DFT results

[r2SCAN meta-GGA] ZnMoN2 (space group P63/mmc): highest longitudinal-optic (LO) polar mode frequency = 721 1/cm
[r2SCAN meta-GGA] ordered CuBSe0.5S1.5 (space group No. 5), T = 300 K: κL along a in a single 100 nm grain = 3.9 W/(m·K), b-axis lattice thermal conductivity of a single 100 nm grain = 3.5 W/(m·K), lattice thermal conductivity along the c axis within a single 100 nm grain = 3.8 W/(m·K)
[r2SCAN meta-GGA] Heusler Pd2HfSn (space group Fm-3m): Raman shift of the strongest line = 91 1/cm
[r2SCAN meta-GGA] Cu8Ga2Al (space group C2/m): theoretical band gap = 0.00 eV